r²SCAN+D3(BJ) run on triclinic Sb6S2Te7 (P-1), neutral tellurium vacancy (V_Te) (site 2 of 4), 30-site supercell finished: theoretical largest eigenvalue gap in the neighborhood of the Fermi level = 0.400 eV, theoretical gap between the highest occupied and lowest unoccupied levels = 0.400 eV
PBEsol0+SOC run on Bi2InO4F (C2/m), neutral O interstitial, 24-atom cell finished: theoretical largest eigenvalue gap in the neighborhood of the Fermi level = 3.809 eV, theoretical gap between the highest occupied and lowest unoccupied levels = 3.809 eV
HSE06 run on SrHF (P4/nmm), O substituting for F, 1 in 8 finished: theoretical largest eigenvalue gap in the neighborhood of the Fermi level = 3.106 eV, theoretical gap between the highest occupied and lowest unoccupied levels = 0.649 eV, total spin moment per cell = 1 μB, largest atomic spin magnetic moment = 0.244 μB
RS-DDH run on rhombohedral FeThH6 (R-3m) finished: theoretical largest eigenvalue gap in the neighborhood of the Fermi level = 2.673 eV, theoretical gap between the highest occupied and lowest unoccupied levels = 2.673 eV